Computed values

[PBEsol] CaAuBiSe3 (001) surface (P21/m), 9.5 Å film: E_surf = 0.29 J/m²